1. triclinic AlSnKF6 (space group P1): PBEsol (remark: doubtful) direction-averaged hole mass mh (harmonic mean) 2.147 m₀
2. monoclinic Na3Fr2I5 (space group C2/m): PBEsol direction-averaged hole mass mh (harmonic mean) 0.955 m₀
3. Zn2HfO4 (space group C2/m): PBEsol direction-averaged hole mass mh (harmonic mean) 0.908 m₀, isotropic shear modulus μ (Hill approximation) 45.01 GPa, VRH Young's modulus 119.3 GPa, Poisson's ratio (Voigt–Reuss–Hill average) 0.325, longitudinal wave velocity of the polycrystalline aggregate 4.991 km/s
4. monoclinic Al2NaS3I (space group Cm): mTASK (remark: doubtful) direction-averaged hole mass mh (harmonic mean) 0.797 m₀
5. rhombohedral ordered Mg0.8Zn0.2O (space group R-3m): LDA direction-averaged hole mass mh (harmonic mean) 1.544 m₀
6. La3BiSe3 (space group C2/m): r2SCAN+D3(BJ)-ATM direction-averaged hole mass mh (harmonic mean) 0.417 m₀
7. orthorhombic HfSi2GeO8 (space group Cmmm): r2SCAN+rVV10 direction-averaged hole mass mh (harmonic mean) 1.589 m₀
8. monoclinic AlRhBr6 (space group C2): r2SCAN+D3(BJ) (remark: doubtful) direction-averaged hole mass mh (harmonic mean) 2.162 m₀
9. tetragonal InB4PAs4 (space group I-4): r2SCAN direction-averaged hole mass mh (harmonic mean) 0.262 m₀, highest zone-center phonon frequency of the computed cell 664.7 cm⁻¹
10. monoclinic silver metagermanate (space group Cc): r2SCAN (remark: doubtful) direction-averaged hole mass mh (harmonic mean) 3.110 m₀
11. monoclinic ordered AgAlSe1.5Te0.5 (space group C2): AK13 (remark: doubtful) direction-averaged hole mass mh (harmonic mean) 0.782 m₀
12. rhombohedral InYKCsCl6 (space group R3): r2SCAN+D3(BJ) (remark: doubtful) direction-averaged hole mass mh (harmonic mean) 1.144 m₀